LaHCl2 (space group #160), two-dimensional structure, N = 2 layers by rVV10 (remark: doubtful) => E_vac − E_CBM 3.67 eV
FeB (space group Cmcm), Mo substituting for Fe, 1 in 12 by PET-OMat-S (machine-learned potential) => substitution energy 0.51 eV
MgLaY (space group #107) by HSEsol => average DOS within approximately ±0.2 eV of the Fermi level 0.999 states/eV per atom, Fermi velocity averaged over the Fermi surface 2.357 10⁵ m/s
Mg2LaPt2 (space group #139) by SevenNet-l3i5 (machine-learned potential) => Voigt–Reuss–Hill shear modulus 16.85 GPa, E_VRH 47.30 GPa, elastic stiffness coefficient c11 93.27 GPa, elastic stiffness coefficient c12 75.14 GPa, elastic stiffness coefficient c13 64.95 GPa, elastic stiffness coefficient c33 148.7 GPa
YZnRhGe2 (space group #119), (100) face, thickness t = 6.0 Å by HSE06 hybrid DFT (remark: doubtful) => average DOS within approximately ±0.2 eV of the Fermi level 0.417 states/eV per atom
BaIr2BAs (space group #107) by DFT-LDA (remark: doubtful: it includes the strain energy of another functional's geometry) => enthalpy of formation -0.54 eV/atom
4Hb-TaS2 (space group P63/mmc), Li substituting for Ta (site 2 of 2), 1 in 12 by HSE06+D3(BJ) => substitution energy 2.97 eV
FeCo3B4 (space group Cmc21) by PET-OMat-S (machine-learned potential) => Voigt–Reuss–Hill shear modulus 151.4 GPa, E_VRH 387.8 GPa, maximum zone-centre vibrational frequency of the computational cell 731.8 cm-1, mixing energy relative to FeB and CoB in the Pnma structure 11.82 meV/atom, Poisson's ratio ν_H in the Hill approximation 0.281, isotropic aggregate V_P 8.218 km s⁻¹